Simulation summary

formula & space group & functional & result \\
\hline
RuCu3Zn4 & P4/mmm & r2SCAN & electrons per atom (filled shells, Ru 4d) 8.0; band centre from the Fermi level (filled shells, Ru 4d) -2.18 eV; electrons per atom (filled shells, Cu 3d) 9.8; band centre from the Fermi level (filled shells, Cu 3d) -3.53 eV; electrons per atom (filled shells, Zn 3d) 10; band centre from the Fermi level (filled shells, Zn 3d) -7.73 eV \\
AgGa$_2$Sr$_8$ & Cm & r2SCAN & electrons per atom (filled shells, Ag 4d) 9.9; band centre from the Fermi level (filled shells, Ag 4d) -4.87 eV; electrons per atom (filled shells, Ga 4s) 1.7; band centre from the Fermi level (filled shells, Ga 4s) -5.63 eV; electrons per atom (filled shells, Ga 4p) 3.6; band centre from the Fermi level (filled shells, Ga 4p) -0.92 eV \\
Ag$_2$Ga$_8$Pt & C2/m & r2SCAN & electrons per atom (filled shells, Ga 4p) 2.0; band centre from the Fermi level (filled shells, Ga 4p) -4.18 eV \\
BLaNi$_2$Ru & P4/mmm & r2SCAN & electrons per atom (filled shells, Ru 4d) 7.4; band centre from the Fermi level (filled shells, Ru 4d) -2.42 eV; electrons per atom (filled shells, B 2p) 2.7; band centre from the Fermi level (filled shells, B 2p) -4.29 eV \\
VWO4 & Pna21 & r2SCAN+U & electrons per atom (filled shells, V 3d) 3.1; band centre from the valence band top (filled shells, V 3d) -3.03 eV; electrons per atom (filled shells, W 5d) 3.2; band centre from the valence band top (filled shells, W 5d) -5.61 eV; electrons per atom (filled shells, O 2p) 4.9; band centre from the valence band top (filled shells, O 2p) -5.24 eV \\
Rb2NaInO3 & Cmme & r2SCAN & electrons per atom (filled shells, Rb 4p) 5.9; band centre from the valence band top (filled shells, Rb 4p) -10.12 eV; electrons per atom (filled shells, In 5s) 0.7; band centre from the valence band top (filled shells, In 5s) -4.87 eV; electrons per atom (filled shells, In 5p) 0.9; band centre from the valence band top (filled shells, In 5p) -1.93 eV \\
AlGa$_3$Rh$_2$Sc$_2$ & Cm & r2SCAN & electrons per atom (filled shells, Ga 4p) 2.3; band centre from the Fermi level (filled shells, Ga 4p) -3.13 eV; electrons per atom (filled shells, Al 3p) 2.2; band centre from the Fermi level (filled shells, Al 3p) -3.19 eV \\
Cs2ScInI6 & Fm-3m & r2SCAN+rVV10 & electrons per atom (filled shells, Cs 5p) 6.0; band centre from the valence band top (filled shells, Cs 5p) -8.56 eV; electrons per atom (filled shells, Sc 3d) 1.6; electrons per atom (filled shells, In 5s) 1.9; band centre from the valence band top (filled shells, In 5s) -2.78 eV; electrons per atom (filled shells, In 5p) 1.1 \\
Y2GeSi & Pmc21 & r2SCAN & electrons per atom (filled shells, Si 3p) 2.9; band centre from the Fermi level (filled shells, Si 3p) -2.88 eV \\
Lu$_4$O$_4$Se$_3$ & Amm2 & r2SCAN & electrons per atom (filled shells, Se 4p) 4.4; band centre from the valence band top (filled shells, Se 4p) -2.92 eV \\
CuGaIn & Pmmm & r2SCAN & electrons per atom (filled shells, Ga 4s) 1.2; band centre from the Fermi level (filled shells, Ga 4s) -6.37 eV; electrons per atom (filled shells, Ga 4p) 2.2; band centre from the Fermi level (filled shells, Ga 4p) -3.71 eV \\
Eu$_3$InP$_3$ & Pnma & r2SCAN+rVV10 & electrons per atom (filled shells, Eu 5d) 1.5; electrons per atom (filled shells, Eu 4f) 6.9; band centre from the Fermi level (filled shells, Eu 4f) -0.36 eV; electrons per atom (filled shells, In 5s) 0.9; band centre from the Fermi level (filled shells, In 5s) -7.52 eV; electrons per atom (filled shells, In 5p) 1.7 \\
La10In3Te3 & P-62m & r2SCAN & electrons per atom (filled shells, La 5d) 2.2; band centre from the Fermi level (filled shells, La 5d) -1.47 eV; electrons per atom (filled shells, La 4f) 0.1; band centre from the Fermi level (filled shells, La 4f) -1.20 eV; electrons per atom (filled shells, In 5s) 1.2; band centre from the Fermi level (filled shells, In 5s) -5.14 eV \\
Ge$_4$La$_2$MgPt$_3$ & P$\bar{4}$m2 & r2SCAN & electrons per atom (filled shells, La 5d) 2.2; band centre from the Fermi level (filled shells, La 5d) -2.63 eV; electrons per atom (filled shells, La 4f) 0.2; band centre from the Fermi level (filled shells, La 4f) -1.82 eV; electrons per atom (filled shells, Pt 5d) 8.9; band centre from the Fermi level (filled shells, Pt 5d) -3.80 eV \\
DyPt2In & P63/mmc & r2SCAN & electrons per atom (filled shells, Dy 5d) 2.1; band centre from the Fermi level (filled shells, Dy 5d) -2.94 eV; electrons per atom (filled shells, Pt 5d) 9.0; band centre from the Fermi level (filled shells, Pt 5d) -3.28 eV; electrons per atom (filled shells, In 5s) 1.2; band centre from the Fermi level (filled shells, In 5s) -6.32 eV \\
PtRhSn$_2$Sr & P4/nmm & r2SCAN & electrons per atom (filled shells, Rh 4d) 8.5; band centre from the Fermi level (filled shells, Rh 4d) -2.39 eV; electrons per atom (filled shells, Pt 5d) 9.2; band centre from the Fermi level (filled shells, Pt 5d) -3.54 eV; electrons per atom (filled shells, Sn 5s) 1.5; band centre from the Fermi level (filled shells, Sn 5s) -7.77 eV \\